Calculated properties

| crystal | space group | system | method | remark | calculated band gap [eV] | expt. |
|---|---|---|---|---|---|---|
| Fe₂Cu₄SeS₃ | Cm, no. 8 | on the lattice of Fe2Pd4SeS3 | HSE06 hybrid DFT | doubtful: the run may have ended in a false, metastable or unconverged electronic or spin state | 0.00 | - |
| RhSn₂ | Cmce, no. 64 | +1% uniaxial strain along [100] | HSE12 | - | 0.00 | unstrained RhSn2 (C16, I4/mcm): band gap = 0 eV (a metal, no gap) |
| RuNiCo₄ | C2/m, no. 12 | on the lattice of RuIrCo4 | HSE06 hybrid DFT | - | 0.00 | - |
| Na₂NiO₃ | C2/m, no. 12 | on the lattice of Na2PdO3 | CAM-B3LYP | - | 5.05 | - |